{"compound": "V", "space_group": "Im-3m", "system": "H migration by the interstitial mechanism", "method": "r²SCAN+rVV10 on rescaled r²SCAN geometries", "remark": "the same calculation in r2SCAN missed its lab check on activation energies; run without spin, though r2SCAN would give the crystal moments", "migration energy for three-dimensional diffusion excluding zero-point energy [eV]": 0.10, "ZPE-corrected 3D migration barrier (ZPE from r2SCAN) [eV]": 0.05}
{"compound": "ruthenium aluminide (RuAl)", "space_group": "Pm-3m", "system": "interstitial oxygen (O_i) diffusion", "method": "PBEsol on rescaled r²SCAN geometries", "remark": "not checked against measurements", "migration energy for three-dimensional diffusion excluding zero-point energy [eV]": 1.50, "ZPE-corrected 3D migration barrier (ZPE from r2SCAN) [eV]": 1.48}
{"compound": "silver (Ag)", "space_group": "Fm-3m", "system": "interstitial fluorine (F_i) diffusion", "method": "r2SCAN", "remark": "not checked against measurements", "migration energy for three-dimensional diffusion excluding zero-point energy [eV]": 0.31, "ZPE-corrected migration barrier for 3D diffusion [eV]": 0.31}
{"compound": "titanium diboride (TiB2)", "space_group": "P6/mmm", "system": "interstitial hydrogen (H_i) diffusion", "method": "r²SCAN+rVV10 on rescaled r²SCAN geometries", "remark": "not checked against measurements", "migration energy for three-dimensional diffusion excluding zero-point energy [eV]": 1.56, "ZPE-corrected 3D migration barrier (ZPE from r2SCAN) [eV]": 1.58}
{"compound": "titanium disilicide (TiSi2)", "space_group": "Fddd", "system": "interstitial chlorine (Cl_i) diffusion, at rest Cl takes a site of Si and pushes that atom out", "method": "r2SCAN", "remark": "not checked against measurements", "migration energy for three-dimensional diffusion excluding zero-point energy [eV]": 1.65, "ZPE-corrected migration barrier for 3D diffusion [eV]": 1.64}
{"compound": "cobalt aluminide (CoAl)", "space_group": "Pm-3m", "system": "interstitial fluorine (F_i) diffusion", "method": "r2SCAN", "remark": "not checked against measurements; run without spin, though r2SCAN would give the crystal moments", "migration energy for three-dimensional diffusion excluding zero-point energy [eV]": 0.22, "ZPE-corrected migration barrier for 3D diffusion [eV]": 0.20}
{"compound": "titanium trialuminide (TiAl3)", "space_group": "I4/mmm", "system": "interstitial oxygen (O_i) diffusion", "method": "r2SCAN", "remark": "not checked against measurements", "migration energy for three-dimensional diffusion excluding zero-point energy [eV]": 0.46, "ZPE-corrected migration barrier for 3D diffusion [eV]": 0.45}
{"compound": "tungsten (W)", "space_group": "Im-3m", "system": "interstitial carbon (C_i) diffusion", "method": "RPBE on rescaled r²SCAN geometries", "remark": "the same calculation in r2SCAN missed its lab check on diffusivities", "migration energy for three-dimensional diffusion excluding zero-point energy [eV]": 1.47, "ZPE-corrected 3D migration barrier (ZPE from r2SCAN) [eV]": 1.43}
{"compound": "nickel monoaluminide (NiAl)", "space_group": "Pm-3m", "system": "interstitial carbon (C_i) diffusion", "method": "r2SCAN", "remark": "not checked against measurements", "migration energy for three-dimensional diffusion excluding zero-point energy [eV]": 0.41, "ZPE-corrected migration barrier for 3D diffusion [eV]": 0.38}
{"compound": "gold (Au)", "space_group": "Fm-3m", "system": "interstitial hydrogen (H_i) diffusion", "method": "r2SCAN", "remark": "this method missed its lab check on activation energies", "migration energy for three-dimensional diffusion excluding zero-point energy [eV]": 0.17, "ZPE-corrected migration barrier for 3D diffusion [eV]": 0.14}
{"compound": "iridium (Ir)", "space_group": "Fm-3m", "system": "interstitial hydrogen (H_i) diffusion", "method": "r2SCAN", "remark": "this method missed its lab check on activation energies", "migration energy for three-dimensional diffusion excluding zero-point energy [eV]": 0.32, "ZPE-corrected migration barrier for 3D diffusion [eV]": 0.45}
{"compound": "tantalum nitride (TaN)", "space_group": "P-6m2", "system": "interstitial helium (He_i) diffusion", "method": "r²SCAN+rVV10 on rescaled r²SCAN geometries", "remark": "not checked against measurements", "migration energy for three-dimensional diffusion excluding zero-point energy [eV]": 2.61, "ZPE-corrected 3D migration barrier (ZPE from r2SCAN) [eV]": 2.59}
{"compound": "niobium (Nb)", "space_group": "Im-3m", "system": "interstitial hydrogen (H_i) diffusion", "method": "r2SCAN", "remark": "this method missed its lab check on activation energies", "migration energy for three-dimensional diffusion excluding zero-point energy [eV]": 0.15, "ZPE-corrected migration barrier for 3D diffusion [eV]": 0.11}
{"compound": "Mo2C", "space_group": "Pbcn", "system": "H migration by the interstitial mechanism", "method": "RPBE on rescaled r²SCAN geometries", "remark": "not checked against measurements", "migration energy for three-dimensional diffusion excluding zero-point energy [eV]": 1.01, "ZPE-corrected 3D migration barrier (ZPE from r2SCAN) [eV]": 1.07}
{"compound": "titanium nitride (TiN)", "space_group": "Fm-3m", "system": "interstitial helium (He_i) diffusion", "method": "r²SCAN+rVV10 on rescaled r²SCAN geometries", "remark": "not checked against measurements", "migration energy for three-dimensional diffusion excluding zero-point energy [eV]": 0.84, "ZPE-corrected 3D migration barrier (ZPE from r2SCAN) [eV]": 0.81}
{"compound": "AuAl2", "space_group": "Fm-3m", "system": "F migration by the interstitial mechanism", "method": "PBEsol on rescaled r²SCAN geometries", "remark": "not checked against measurements; the barrier differs much at the rougher settings that chose the path; in at least one functional the barrier is too small to resolve", "migration energy for three-dimensional diffusion excluding zero-point energy [eV]": -0.02, "ZPE-corrected 3D migration barrier (ZPE from r2SCAN) [eV]": -0.04}